Simulation summary

Crystal; Symmetry; Case; measured; Method; Remark; Result
cubic Rh2NiAl; No. 225; -; -; r²SCAN+SOC; -; net moment 0.5 μB/atom
monoclinic La8AgSn2; No. 12; -; -; r²SCAN+rVV10; -; density of states within about 0.4 eV of the Fermi level 1.089 states/eV per atom
monoclinic Ga3AlN3P; No. 6; As at the N position (site 1 of 3), 1 in 12; -; HSE06; doubtful: it includes the strain energy of another functional's geometry; substitution energy 2.0 eV
tetragonal Hf2ZnIn; No. 123; (110) surface plane, 6.4 Å film; -; HSE06; -; density of states within about 0.2 eV of the Fermi level 0.705 states/eV per atom
tetragonal HfNb2Si2; No. 127; (100) surface plane, 13.6 Å film; -; HSE06; doubtful: it includes the strain energy of another functional's geometry; surface energy 2.9 J/m2
rhombohedral ordered PbSe0.4Te0.6; No. 166; -; -; MS1; -; calculated band gap 0.6 eV
Na4AgI5; R-3m; (11-20) surface, 6.7 Å film; -; HSE06; -; calculated band gap 3.3 eV
tetragonal ordered Hf0.875Ti0.125C; No. 123; neutral missing Hf atom (site 4 of 4), 32-atom cell, from the pure elements; -; r²SCAN+D3(BJ)-ATM; -; defect formation energy 9.7 eV
corundum-type In2O3; -; -; optical gap 3.7 eV (corundum (α)); PBEsol; -; calculated band gap 1.1 eV
orthorhombic ScFe2CP; No. 63; neutral Fe-on-P antisite defect, 30-atom cell, from the pure elements; -; PET-OMat-S (machine-learned potential); -; defect formation energy 3.2 eV
rhombohedral Ta7Ni6; No. 166; W at the Ta position (15-fold site), 1 in 28; -; r²SCAN; -; density of states within about 0.4 eV of the Fermi level 0.880 states/eV per atom
orthorhombic MgLaNO; No. 29; (100) surface plane, 5.7 Å film; -; r²SCAN; -; calculated band gap 1.9 eV
cubic Ti4Ni3PtGe4; No. 215; -; -; HISS; -; "hole mass (harmonic mean over directions) 0.616 m_e; shear modulus (Hill average) 91.42 GPa; Young's modulus (Hill average) 233.9 GPa; highest zone-centre vibration of the computed cell 326.2 cm⁻¹; energy of mixing from TiPtGe and TiNiGe in the F-43m structure 21.97 meV/atom; Poisson's ratio (Hill average) 0.279"
rhombohedral BaCu; No. 166; (11-20) surface plane, 8.7 Å film; -; r²SCAN; -; "mean distance to the nearest neighbour 2.826 Å; distance between the film's outermost nuclei 6.753 Å; shortest distance between two atoms 2.442 Å"
monoclinic K3CaHP2O8; No. 12; neutral interstitial He atom, 30-atom cell; -; HSE06; -; "calculated widest gap near the Fermi level 6.975 eV; calculated gap between filled and empty levels 6.975 eV"
Ti2IrNiCu2Al2; P-4m2; neutral Al-on-Ir antisite, 32-atom cell, from the pure elements; -; r²SCAN; -; defect formation energy 1.9 eV